Calculated properties

bilayer of GaSe-type GaInS2 (S-Ga-In-S from the bottom) on GaSe-type GaInS2 (S-In-Ga-S from the bottom) in AbbA BaaB stacking, stacking sequence read from the bottom up, capital letters denote anions by optB86b-vdW (remark: not checked against measurements) → valence band maximum relative to the vacuum above -6.447 eV, conduction band minimum relative to the vacuum above -4.905 eV
bilayer of GaSe-type Ga2SSe (Se-Ga-Ga-S from the bottom) on GaSe in AbbA CbbC stacking, stacking order: bottom → top, anions: uppercase, in-plane lattices: strained to match by rev-vdW-DF2 with spin-orbit coupling (remark: not checked against measurements) → valence band maximum relative to the vacuum above (at 0.17 of the way from Γ to K) -5.948 eV, share of the valence band maximum on layer 1 from the bottom 47 %, share of the valence band maximum on layer 2 from the bottom 53 %, conduction band minimum relative to the vacuum above (at Γ) -4.508 eV, share of the conduction band minimum on layer 1 from the bottom 31 %, share of the conduction band minimum on layer 2 from the bottom 69 %
6-layer WSe2 in AbA BcB AbA CaC AbA BcB stacking, stacking sequence read from the bottom up, capital letters denote anions by HSE06 on r²SCAN+rVV10 geometries (remark: not checked against measurements) → valence band maximum relative to the vacuum above (at Γ) -5.268 eV, share of the valence band maximum on layer 1 from the bottom 7 %, share of the valence band maximum on layer 2 from the bottom 30 %, share of the valence band maximum on layer 3 from the bottom 32 %, share of the valence band maximum on layer 4 from the bottom 19 %, share of the valence band maximum on layer 5 from the bottom 10 %
AbbA BcA stacking of SnSSe (Se-Sn-S, bottom to top) on GaSe, stacking order: bottom → top, anions: uppercase, in-plane lattices: strained to match by rev-vdW-DF2 with spin-orbit coupling (remark: not checked against measurements) → valence band maximum relative to the vacuum above (at 0.21 of the way from Γ to K) -6.284 eV, share of the valence band maximum on layer 1 from the bottom 81 %, share of the valence band maximum on layer 2 from the bottom 19 %, conduction band minimum relative to the vacuum above (at M) -5.664 eV, share of the conduction band minimum on layer 1 from the bottom 4 %, share of the conduction band minimum on layer 2 from the bottom 96 %
a bilayer of GaSe-type Ga2SSe (Se-Ga-Ga-S from the bottom) on ZrS2 in AbC BccB stacking, sites lettered from the bottom, anions in capitals, strained to a common lattice by optB86b-vdW (remark: not checked against measurements) → valence band maximum relative to the vacuum above -6.238 eV, conduction band minimum relative to the vacuum above -5.626 eV
PtSSe (S-Pt-Se upward) on SnS2, AbC BaC stacked heterobilayer, stacking order: bottom → top, anions: uppercase, in-plane lattices: strained to match by rev-vdW-DF2 (remark: not checked against measurements) → valence band maximum relative to the vacuum above -5.581 eV, conduction band minimum relative to the vacuum above -4.977 eV